* isolated slab with 8 metal-atom layers built from bulk P21/c Hf<sub>0.5</sub>Zr<sub>0.5</sub>O<sub>2</sub> in the (110) orientation, layered Hf/Zr ordering, 1 adsorbed HF per face, 38 Å² surface cell: r2SCAN+rVV10 (remark: not checked against measurements; sensitive to the arrangement of H) mean metal–ligand bond distance ⟨d⟩ in metal layer 1 numbered from the termination with the higher vacuum level 2.079 angstrom, mean metal–ligand bond distance ⟨d⟩ in metal layer 2 numbered from the termination with the higher vacuum level 2.137 angstrom, mean metal–ligand bond distance ⟨d⟩ in metal layer 3 numbered from the termination with the higher vacuum level 2.127 angstrom, mean metal–ligand bond distance ⟨d⟩ in metal layer 4 numbered from the termination with the higher vacuum level 2.133 angstrom, mean metal–ligand bond distance ⟨d⟩ in metal layer 5 numbered from the termination with the higher vacuum level 2.134 angstrom, mean metal–ligand bond distance ⟨d⟩ in metal layer 6 numbered from the termination with the higher vacuum level 2.127 angstrom